Calculated properties

## Ti₂ZrS₂Se₄ (space group P3m1)
optB86b-vdW results
density of states within about 0.2 eV of the Fermi level: 0.223 states/eV per atom

## Pb₃O₄ (space group P2₁/c), on the lattice of Sn3O4
HSE06 results
calculated smallest direct gap: 2.932 eV

## Nb₂LaCaO₆ (space group R32)
GGA-PBEsol results
remark: without LO-TO splitting
top optical phonon: 664 cm⁻¹

## AuGe₂SiP₄ (space group Fmm2)
SOGGA results
remark: doubtful: it relaxed to a cell whose proportions differ from the given one's by over 8%
calculated band gap: 0.00 eV

## LiScS₂ (space group R3m)
GGA-PBEsol results
calculated band gap: 1.53 eV

## CuAg₂RbS₂ (space group I4/mmm)
optB88-vdW results
volume: 25.0 Å³ per atom

## Pb₉GdLa₂ (space group P3̄m1)
GGA-PBEsol results
density of states within about 0.4 eV of the Fermi level: 0.855 states/eV per atom
spin polarisation near the Fermi level: -27.17 %
highest zone-centre vibration of the computed cell: 120.7 cm⁻¹
largest spin moment on one atom: 6.929 μB
energy of mixing from GdPb3 and LaPb3 in the Pm-3m structure: -0.163 meV/atom

## Zn₃PbTeS₃ (space group Pm)
r2SCAN50 results
volume: 24.2 Å³ per atom